DFT results

According to LAK on r2SCAN geometries, an O atom (neighbours Ga at 1.86 Å (which has 4 O), Ga at 1.86 Å (3 O), Ga at 1.90 Å (4 O); 3.14 Å from the defect) at an O vacancy holding one H (charge 0; as H on metal; the missing O was bonded to 3 Ga; nearest metals Ga at 1.6 Å, Ga at 1.8 Å, Ga at 2.0 Å, Ga at 3.2 Å and Ga at 3.4 Å) in amorphous form of Ga2O3 (remark: a learned potential made the glass; this form is never the stable one in HSE06) has an atomic s spin population ρs in the PAW sphere of 0.007 electrons and an on-site p spin magnetisation within the PAW radius of 0.046 electrons.
According to HSE06 on r2SCAN geometries, an In atom (neighbours O at 2.10, 2.18, 2.19, 2.20, 2.24 and 2.35 Å; nearest metal In at 3.12 Å; 2.69 Å from the defect) at interstitial H (charge 0; as H on metal; nearest metals Zn at 1.8 Å, In at 2.0 Å, In at 2.7 Å, Zn at 2.9 Å and Zn at 3.6 Å) in amorphous In-Ga-Zn oxide (In:Ga:Zn = 5:1:3) (remark: a learned potential made the glass; the structure isn't a minimum in HSE06; this form is never the stable one in HSE06) has an atomic s spin population ρs in the PAW sphere of -0.002 electrons, an on-site p spin magnetisation within the PAW radius of -0.002 electrons and a d spin density integrated over the atom's PAW sphere of -0.001 electrons.